Simulation summary

Hf3 O8 W1 (space group P1, triclinic); DFT-PBE (remark: doubtful: the cell and its end members may not have kept one structure); energy of mixing from HfO2 and WO2 in the P21/c structure 72.82 meV/atom
Hf1 O4 W1 (space group Pc, monoclinic); DFT-PBE (remark: doubtful: the cell and its end members may not have kept one structure); energy of mixing from HfO2 and WO2 in the P21/c structure 63.70 meV/atom